Calculated properties

[DFT (PBEsol)] ScV3O6 (space group R3, no. 146) (remark: without LO-TO splitting): highest optical phonon frequency at Γ = 568 cm^-1
[r2SCAN meta-GGA] HfPd5 (space group Cmmm, no. 65), cell parameters taken from VPd5 (remark: without LO-TO splitting): highest optical phonon frequency at Γ = 232 cm^-1
[r2SCAN meta-GGA] V3TaRu2 (space group P4/mmm, no. 123): basal-plane resistivity due to electron-phonon scattering at 300 K = 62.13 μΩ-cm, e-ph resistivity at 300 K (I ∥ c) = 69.76 μΩ-cm, electron-phonon interaction constant lambda = 1.415, electron mean free path (EMFP) at 300 K = 2.706 nm
[rVV10] Sb2Se2Te (space group R-3m, no. 166), -1% strain applied along the [11-20] axis (remark: doubtful: the gap is so narrow that the bands may be crossed or inverted): theoretical direct band gap = 0.134 eV
[HSE06 hybrid DFT] PdTeSe4 (space group P2/m, no. 10): theoretical energy band gap = 0.00 eV
[r2SCAN meta-GGA] CuGa7 (space group Fm-3m, no. 225): cell volume per atom = 16.6 Å3/atom
[r2SCAN meta-GGA] Ir2PdLi3 (space group Cmmm) (remark: without LO-TO splitting): highest optical phonon frequency at Γ = 527 cm^-1
[r2SCAN meta-GGA] NbWS2Te2 (space group P3m1, no. 156): N(E) within ~0.2 eV of E_F = 0.598 states/eV per atom
[HSE06 hybrid DFT] Sr3CaH8 (space group I4/mmm, no. 139): lowest optical-branch frequency at the BZ center (negative for an imaginary mode) = 117.0 cm^-1
[HSE06 hybrid DFT] Cd2SiO4 (space group I-42d): cell volume per atom = 13.8 Å3/atom
[HSE06 hybrid DFT] HfGeO4 (space group I-4m2, no. 119): theoretical energy band gap = 4.74 eV
[r2SCAN meta-GGA] B3Al2N3P2 (space group R3m, no. 160) (remark: without LO-TO splitting): highest optical phonon frequency at Γ = 975 cm^-1